Relaxed structures from a DFT study of a neutral Bi atom on As's site in clean InAs(110)

They can include metastable forms and reference structures, such as a clean host or a free molecule. Learned potentials proposed many of the starting structures, and made any amorphous part.

A slab (As53BiH12In54), relaxed in r2SCAN+rVV10 with the first 24 atoms held:
120
Lattice="12.9031 0 0 0 12.1652 0 0 0 32.5" pbc="T T F"
H 0 1.01 6
H 4.301 1.01 6
H 8.602 1.01 6
H 0 7.093 6
H 4.301 7.093 6
H 8.602 7.093 6
H 2.151 3.679 6.18
H 6.452 3.679 6.18
H 10.753 3.679 6.18
H 2.151 9.761 6.18
H 6.452 9.761 6.18
H 10.753 9.761 6.18
In 0 0 7.429
In 4.301 0 7.429
In 8.602 0 7.429
As 2.151 4.562 7.429
As 6.452 4.562 7.429
As 10.753 4.562 7.429
In 0 6.083 7.429
In 4.301 6.083 7.429
In 8.602 6.083 7.429
As 2.151 10.645 7.429
As 6.452 10.645 7.429
As 10.753 10.645 7.429
In 2.151 2.939 9.522
In 6.451 2.938 9.52
In 10.753 2.938 9.52
In 2.151 9.02 9.521
In 6.451 9.02 9.52
In 10.753 9.02 9.52
As 0 1.417 9.616
As 4.301 1.417 9.616
As 8.602 1.417 9.616
As 0 7.499 9.617
As 4.301 7.499 9.617
As 8.602 7.5 9.615
As 2.151 4.445 11.697
As 6.451 4.446 11.693
As 10.753 4.446 11.693
In 0 5.965 11.747
In 4.301 5.965 11.747
In 8.602 5.965 11.744
As 2.151 10.528 11.694
As 6.451 10.529 11.692
As 10.753 10.529 11.692
In 0.001 12.048 11.745
In 4.3 12.048 11.745
In 8.602 12.047 11.745
As 0.001 1.414 13.879
As 4.3 1.414 13.879
As 8.602 1.413 13.878
In 2.15 2.935 13.863
In 6.451 2.933 13.855
In 10.753 2.933 13.855
As 0.001 7.496 13.881
As 4.3 7.496 13.881
As 8.602 7.497 13.876
In 2.15 9.017 13.858
In 6.451 9.017 13.855
In 10.753 9.017 13.855
As 2.15 4.445 16.03
As 6.45 4.447 16.017
As 10.754 4.447 16.017
In 0.002 5.968 16.02
In 4.3 5.968 16.02
In 8.602 5.965 16.012
As 2.151 10.528 16.023
As 6.45 10.529 16.017
As 10.754 10.529 16.018
In 8.602 12.049 16.016
In 0.002 12.051 16.018
In 4.299 12.051 16.018
As 8.602 1.422 18.149
As 8.602 7.5 18.146
As 0.001 1.419 18.156
As 4.299 1.419 18.156
In 2.151 2.942 18.206
In 6.45 2.94 18.186
In 10.754 2.94 18.186
As 0.002 7.496 18.161
As 4.299 7.496 18.161
In 2.15 9.021 18.193
In 6.45 9.018 18.183
In 10.754 9.018 18.183
In 4.304 5.965 20.293
In 8.602 5.973 20.277
In 12.9 5.965 20.293
As 6.455 10.524 20.344
As 10.749 10.523 20.345
In 0 12.051 20.283
In 4.301 12.05 20.283
In 8.602 12.06 20.278
As 2.15 4.434 20.386
As 6.455 4.434 20.357
As 10.749 4.434 20.358
As 2.15 10.514 20.366
As 4.304 1.428 22.436
As 8.602 1.429 22.437
As 12.9 1.428 22.437
As 4.311 7.52 22.438
As 8.602 7.524 22.426
As 12.893 7.52 22.438
In 2.15 2.955 22.612
In 6.452 2.961 22.583
In 10.751 2.96 22.583
In 2.15 9.036 22.594
In 6.454 9.055 22.566
In 10.749 9.055 22.566
In 8.602 5.552 24.12
In 4.304 11.625 24.142
In 8.602 11.628 24.145
In 12.901 11.625 24.143
In 4.39 5.618 24.213
In 12.815 5.617 24.213
As 6.495 4.26 24.892
As 10.709 4.26 24.892
As 6.453 10.342 24.885
As 10.751 10.342 24.886
As 2.151 10.352 24.896
Bi 2.151 4.196 25.264

A slab (As53BiH12In54), relaxed in r2SCAN+rVV10 with the first 24 atoms held:
120
Lattice="12.9031 0 0 0 12.1652 0 0 0 32.5" pbc="T T F"
H 0 1.01 6
H 4.301 1.01 6
H 8.602 1.01 6
H 0 7.093 6
H 4.301 7.093 6
H 8.602 7.093 6
H 2.151 3.679 6.18
H 6.452 3.679 6.18
H 10.753 3.679 6.18
H 2.151 9.761 6.18
H 6.452 9.761 6.18
H 10.753 9.761 6.18
In 0 0 7.429
In 4.301 0 7.429
In 8.602 0 7.429
As 2.151 4.562 7.429
As 6.452 4.562 7.429
As 10.753 4.562 7.429
In 0 6.083 7.429
In 4.301 6.083 7.429
In 8.602 6.083 7.429
As 2.151 10.645 7.429
As 6.452 10.645 7.429
As 10.753 10.645 7.429
In 2.151 2.938 9.52
In 6.451 2.937 9.52
In 10.753 2.939 9.52
In 2.15 9.021 9.522
In 6.452 9.021 9.522
In 10.753 9.02 9.52
As 0 1.417 9.615
As 4.301 1.416 9.616
As 8.602 1.417 9.615
As 0.001 7.499 9.617
As 4.301 7.501 9.615
As 8.602 7.499 9.617
As 2.151 4.445 11.693
As 6.451 4.444 11.693
As 10.753 4.447 11.693
In 0.002 5.964 11.747
In 4.301 5.965 11.742
In 8.6 5.964 11.747
As 2.151 10.529 11.696
As 6.451 10.529 11.696
As 10.753 10.527 11.694
In -0.001 12.047 11.743
In 4.301 12.049 11.747
In 8.603 12.047 11.743
As 0 1.413 13.875
As 4.301 1.412 13.882
As 8.602 1.413 13.875
In 2.15 2.933 13.857
In 6.452 2.934 13.857
In 10.753 2.934 13.855
As 0.004 7.496 13.88
As 4.301 7.498 13.873
As 8.598 7.496 13.88
In 2.152 9.019 13.861
In 6.45 9.02 13.861
In 10.753 9.008 13.853
As 2.153 4.444 16.022
As 6.449 4.444 16.022
As 10.753 4.46 16.01
In 0.007 5.97 16.021
In 4.301 5.972 16.011
In 8.596 5.97 16.021
As 2.152 10.526 16.031
As 6.451 10.526 16.031
As 10.753 10.516 16.018
In 4.301 12.048 16.021
In 8.607 12.041 16.007
In 12.899 12.041 16.007
As 8.624 1.418 18.134
As 12.881 1.418 18.134
As 4.301 1.414 18.16
In 2.136 2.919 18.18
In 6.466 2.919 18.18
In 10.752 2.965 18.18
As 0.002 7.502 18.162
As 4.301 7.491 18.156
As 8.6 7.502 18.162
In 2.153 9.017 18.205
In 6.449 9.017 18.205
In 10.753 9.019 18.194
In 4.301 5.894 20.241
As 2.127 4.411 20.349
As 6.475 4.412 20.349
In 0.008 5.992 20.304
In 8.594 5.992 20.304
In 4.301 12.053 20.295
In 8.627 12.057 20.261
In 12.879 12.057 20.261
As 10.753 4.467 20.351
As 2.132 10.541 20.363
As 6.471 10.541 20.363
As 10.753 10.495 20.375
As 4.301 1.434 22.44
As 8.625 1.44 22.405
As 12.88 1.44 22.405
As 8.616 7.507 22.489
As 12.888 7.507 22.489
In 2.136 2.939 22.57
In 6.465 2.939 22.57
In 10.752 2.989 22.562
Bi 4.301 7.491 22.614
In 10.752 9.042 22.626
In 2.015 9.176 22.648
In 6.586 9.177 22.647
In 0.012 5.522 24.189
In 8.591 5.522 24.189
In 4.301 11.671 24.193
In 8.632 11.718 24.192
In 12.874 11.718 24.192
In 4.302 5.294 24.401
As 10.753 4.241 24.898
As 10.753 10.383 24.918
As 2.061 4.091 24.961
As 6.543 4.09 24.961
As 2.111 10.459 24.966
As 6.491 10.46 24.966

A slab (As53BiH12In54), relaxed in r2SCAN+rVV10 with the first 24 atoms held:
120
Lattice="12.9031 0 0 0 12.1652 0 0 0 32.5" pbc="T T F"
H 0 1.01 6
H 4.301 1.01 6
H 8.602 1.01 6
H 0 7.093 6
H 4.301 7.093 6
H 8.602 7.093 6
H 2.151 3.679 6.18
H 6.452 3.679 6.18
H 10.753 3.679 6.18
H 2.151 9.761 6.18
H 6.452 9.761 6.18
H 10.753 9.761 6.18
In 0 0 7.429
In 4.301 0 7.429
In 8.602 0 7.429
As 2.151 4.562 7.429
As 6.452 4.562 7.429
As 10.753 4.562 7.429
In 0 6.083 7.429
In 4.301 6.083 7.429
In 8.602 6.083 7.429
As 2.151 10.645 7.429
As 6.452 10.645 7.429
As 10.753 10.645 7.429
In 2.151 2.934 9.513
In 6.45 2.936 9.52
In 10.754 2.936 9.52
In 2.151 9.023 9.523
In 6.453 9.021 9.521
In 10.751 9.021 9.521
As 0 1.414 9.618
As 4.301 1.414 9.618
As 8.602 1.417 9.617
As 0 7.502 9.616
As 4.301 7.502 9.616
As 8.602 7.498 9.617
As 6.447 4.445 11.692
As 10.757 4.445 11.692
As 2.151 4.451 11.675
In 0 5.969 11.746
In 4.301 5.969 11.746
In 8.602 5.956 11.742
As 2.151 10.528 11.699
As 6.453 10.528 11.696
As 10.751 10.528 11.696
In 8.602 12.05 11.749
In -0.001 12.048 11.751
In 4.302 12.048 11.751
In 2.15 2.938 13.83
As 0.001 1.414 13.886
As 4.3 1.414 13.885
As 8.602 1.43 13.874
In 6.446 2.94 13.859
In 10.758 2.94 13.859
As -0.001 7.493 13.886
As 4.302 7.493 13.886
As 8.602 7.48 13.878
In 2.151 9.013 13.861
In 6.459 9.005 13.852
In 10.746 9.005 13.852
As 6.454 4.449 16.029
As 10.75 4.449 16.029
As 2.15 4.451 15.988
In 4.307 5.97 16.032
In 8.602 5.977 16.035
In 12.898 5.97 16.032
As 2.151 10.526 16.024
As 6.477 10.527 16.005
As 10.728 10.527 16.006
In 4.319 12.023 16.009
In 12.886 12.023 16.009
In 8.602 12.076 16.015
In 2.15 2.841 18.068
As 4.323 7.54 18.148
As 12.881 7.54 18.148
As 4.328 1.376 18.15
As 8.602 1.422 18.17
As 12.876 1.376 18.151
In 6.448 2.943 18.197
In 10.755 2.943 18.198
As 8.602 7.51 18.176
In 2.15 9.033 18.205
In 6.468 9.058 18.195
In 10.736 9.058 18.195
In 8.602 5.963 20.299
In 4.424 6.073 20.31
In 12.78 6.073 20.31
In 0.008 12.061 20.323
In 4.293 12.062 20.323
In 8.602 12.063 20.308
Bi 2.15 4.384 20.447
As 6.473 4.427 20.379
As 10.73 4.427 20.379
As 2.15 10.521 20.383
As 6.451 10.53 20.392
As 10.753 10.529 20.392
As 4.322 1.381 22.53
As 8.602 1.437 22.469
As 12.882 1.381 22.53
As 8.602 7.514 22.453
As 4.327 7.552 22.497
As 12.877 7.552 22.497
In 6.446 2.961 22.615
In 10.758 2.96 22.615
In 2.15 9.047 22.605
In 6.478 9.068 22.634
In 10.726 9.068 22.634
In 2.15 2.833 22.873
In 0.006 5.557 24.182
In 4.295 5.557 24.182
In 8.602 5.552 24.167
In 4.33 11.568 24.226
In 12.874 11.568 24.226
In 8.602 11.657 24.204
As 6.45 4.274 24.915
As 10.754 4.275 24.915
As 2.151 10.312 24.938
As 6.495 10.325 24.969
As 10.709 10.325 24.969
As 2.15 4.333 25.056

A slab (As53BiH12In54), relaxed in r2SCAN+rVV10 with the first 24 atoms held:
120
Lattice="12.9031 0 0 0 12.1652 0 0 0 32.5" pbc="T T F"
H 0 1.01 6
H 4.301 1.01 6
H 8.602 1.01 6
H 0 7.093 6
H 4.301 7.093 6
H 8.602 7.093 6
H 2.151 3.679 6.18
H 6.452 3.679 6.18
H 10.753 3.679 6.18
H 2.151 9.761 6.18
H 6.452 9.761 6.18
H 10.753 9.761 6.18
In 0 0 7.429
In 4.301 0 7.429
In 8.602 0 7.429
As 2.151 4.562 7.429
As 6.452 4.562 7.429
As 10.753 4.562 7.429
In 0 6.083 7.429
In 4.301 6.083 7.429
In 8.602 6.083 7.429
As 2.151 10.645 7.429
As 6.452 10.645 7.429
As 10.753 10.645 7.429
In 2.149 2.938 9.522
In 6.453 2.938 9.522
In 10.753 2.939 9.523
In 2.149 9.025 9.524
In 6.453 9.025 9.524
In 10.753 9.015 9.517
As -0.001 1.415 9.618
As 4.301 1.415 9.619
As 8.603 1.415 9.618
As 0.003 7.5 9.616
As 4.301 7.508 9.603
As 8.599 7.5 9.616
As 2.151 4.445 11.696
As 6.451 4.445 11.696
As 10.753 4.463 11.688
In 0.005 5.972 11.749
In 4.301 5.968 11.719
In 8.597 5.972 11.749
As 2.15 10.527 11.703
As 6.452 10.527 11.703
As 10.753 10.512 11.695
In 8.61 12.038 11.742
In 12.896 12.037 11.742
In 4.301 12.046 11.751
In 2.132 2.907 13.844
In 6.47 2.907 13.844
As 4.301 7.498 13.847
As 4.301 1.411 13.886
As 8.629 1.415 13.865
As 12.876 1.415 13.865
In 10.753 2.965 13.855
As 8.604 7.498 13.89
As 12.901 7.498 13.89
In 2.146 9.018 13.873
In 6.456 9.018 13.873
In 10.753 9.024 13.876
In 4.301 5.853 15.889
As 2.12 4.401 16.013
As 6.482 4.401 16.014
As 10.753 4.454 16.039
In 0.004 5.974 16.031
In 8.598 5.974 16.031
As 10.753 10.534 16.043
As 2.125 10.573 16.013
As 6.477 10.573 16.013
In 4.301 12.062 16.039
In 8.624 12.087 16.022
In 12.882 12.087 16.022
As 4.301 1.42 18.185
As 8.608 1.424 18.187
As 12.897 1.424 18.187
In 2.151 2.94 18.221
In 6.451 2.94 18.222
In 10.752 2.955 18.217
Bi 4.301 7.492 18.191
As 8.627 7.494 18.183
As 12.879 7.494 18.183
In 10.753 9.023 18.215
In 2.013 9.143 18.221
In 6.59 9.142 18.221
In 0.005 5.971 20.324
In 8.598 5.971 20.324
In 4.301 12.069 20.326
In 8.625 12.093 20.348
In 12.88 12.093 20.348
As 2.119 4.386 20.433
As 6.483 4.386 20.433
As 10.753 4.44 20.399
As 10.753 10.525 20.387
As 2.126 10.567 20.425
As 6.477 10.567 20.425
In 4.301 5.861 20.49
As 4.301 1.431 22.498
As 8.63 1.425 22.528
As 12.874 1.425 22.528
As 0.001 7.516 22.474
As 8.6 7.516 22.474
In 10.752 2.987 22.644
As 4.301 7.51 22.565
In 2.147 9.044 22.621
In 6.455 9.044 22.621
In 10.752 9.043 22.607
In 2.13 2.93 22.661
In 6.471 2.93 22.661
In 0.005 5.561 24.199
In 8.598 5.561 24.199
In 4.301 11.618 24.196
In 8.615 11.603 24.211
In 12.891 11.603 24.211
In 4.301 5.537 24.259
As 10.753 4.296 24.949
As 2.151 10.336 24.939
As 6.452 10.336 24.939
As 10.753 10.3 24.944
As 2.136 4.258 24.958
As 6.466 4.258 24.958

A slab (As53BiH12In54), relaxed in r2SCAN+rVV10 with the first 24 atoms held:
120
Lattice="12.9031 0 0 0 12.1652 0 0 0 32.5" pbc="T T F"
H 0 1.01 6
H 4.301 1.01 6
H 8.602 1.01 6
H 0 7.093 6
H 4.301 7.093 6
H 8.602 7.093 6
H 2.151 3.679 6.18
H 6.452 3.679 6.18
H 10.753 3.679 6.18
H 2.151 9.761 6.18
H 6.452 9.761 6.18
H 10.753 9.761 6.18
In 0 0 7.429
In 4.301 0 7.429
In 8.602 0 7.429
As 2.151 4.562 7.429
As 6.452 4.562 7.429
As 10.753 4.562 7.429
In 0 6.083 7.429
In 4.301 6.083 7.429
In 8.602 6.083 7.429
As 2.151 10.645 7.429
As 6.452 10.645 7.429
As 10.753 10.645 7.429
In 2.134 2.918 9.508
In 6.468 2.918 9.508
In 10.753 2.96 9.529
In 2.143 9.024 9.53
In 6.459 9.024 9.53
In 10.753 9.031 9.532
As 4.301 1.417 9.618
As 8.624 1.42 9.608
As 12.881 1.42 9.608
As 4.301 7.506 9.601
As 8.605 7.5 9.621
As 12.9 7.5 9.621
In 4.301 5.859 11.636
As 2.12 4.404 11.688
As 6.482 4.404 11.688
As 10.752 4.456 11.714
As 10.753 10.531 11.716
As 2.125 10.573 11.682
As 6.477 10.574 11.682
In 0.003 5.975 11.758
In 8.598 5.975 11.758
In 4.301 12.06 11.76
In 8.624 12.082 11.752
In 12.881 12.082 11.752
As 4.301 1.414 13.905
As 8.61 1.419 13.911
As 12.895 1.419 13.911
In 2.15 2.933 13.886
In 6.452 2.933 13.886
In 10.753 2.951 13.886
Bi 4.301 7.493 13.932
As 8.626 7.49 13.908
As 12.879 7.49 13.908
In 10.753 9.018 13.885
In 2.012 9.138 13.884
In 6.59 9.139 13.884
As 2.121 4.398 16.089
As 6.481 4.398 16.089
As 10.753 4.453 16.06
In 0.005 5.972 16.061
In 8.597 5.972 16.061
As 10.753 10.533 16.054
As 2.124 10.574 16.087
As 6.478 10.574 16.087
In 4.301 12.061 16.054
In 8.625 12.087 16.079
In 12.88 12.087 16.079
In 4.301 5.853 16.226
As 4.301 1.413 18.207
As 8.629 1.418 18.235
As 12.876 1.418 18.235
In 10.752 2.97 18.249
As -0.001 7.5 18.201
As 8.603 7.5 18.201
In 2.146 9.022 18.231
In 6.456 9.022 18.231
In 10.753 9.026 18.225
In 2.133 2.911 18.263
In 6.469 2.911 18.263
As 4.301 7.5 18.267
In 0.006 5.977 20.341
In 8.596 5.977 20.341
In 4.301 12.045 20.336
As 2.151 4.435 20.417
As 6.451 4.435 20.417
As 10.753 4.454 20.42
In 4.301 5.977 20.396
As 2.15 10.51 20.412
As 6.452 10.51 20.412
As 10.753 10.493 20.416
In 8.611 12.035 20.351
In 12.895 12.036 20.35
As 4.301 1.429 22.489
As 8.605 1.426 22.498
As 12.9 1.426 22.498
As 0.005 7.508 22.505
As 8.596 7.508 22.505
In 2.148 2.953 22.636
In 6.454 2.954 22.636
In 10.752 2.958 22.632
As 4.301 7.511 22.552
In 2.15 9.043 22.644
In 6.451 9.043 22.644
In 10.752 9.027 22.644
In 0.003 5.534 24.208
In 4.301 5.526 24.237
In 8.6 5.534 24.207
In 4.301 11.631 24.204
In 8.605 11.626 24.209
In 12.9 11.626 24.209
As 10.753 4.255 24.946
As 10.753 10.34 24.949
As 2.145 4.242 24.955
As 6.458 4.242 24.955
As 2.151 10.352 24.951
As 6.452 10.352 24.95
